First-principles data

Calculations on a pair made of the vacancy and a substitutional Al dopant (VC–AlC) in cubic diamond (carbon) (charge 0, spin 1/2, about Cs symmetry, nucleus: C with 3 C at 1.51 to 1.52 Å and 1 Al at 2.06 Å, 2.73 Å from the atom with the most spin, mean of 2 alike) with HSE06 yield a smallest-magnitude principal value of the ¹³C hyperfine tensor of 55.0 MHz, a ¹³C hyperfine principal value A2 (intermediate in magnitude) of 55.5 MHz, a largest-magnitude principal value of the ¹³C hyperfine tensor of 147 MHz and a core spin-polarisation contribution to the ¹³C Fermi contact term of -34.7 MHz.
With HSE06, we obtain for a Mo atom occupying a Si lattice site (MoSi) in 4H-silicon carbide [P63mc, no. 186] (4H polytype, charge 0, spin 1, on the quasi-cubic site of Si, about C3v symmetry, nucleus: C with 4 Si at 1.88 to 1.89 Å, 4.86 Å from the atom with the most spin, mean of 3 alike) a smallest-magnitude principal value of the ¹³C hyperfine tensor of 1.08 MHz, a ¹³C hyperfine principal value A2 (intermediate in magnitude) of 1.11 MHz, a largest-magnitude principal value of the ¹³C hyperfine tensor of 2.05 MHz and a core spin-polarisation contribution to the ¹³C Fermi contact term of -0.14 MHz.